{"formula": "Pt2WSnS4Se4", "sg": "C2/m", "xc": "rVV10", "remark": "doubtful: the cell and its end members may not have kept one structure", "ΔE_mix vs. P-3m1 SnPtS2Se2 and P-3m1 WPtS2Se2 [meV atom⁻¹]": -34.37}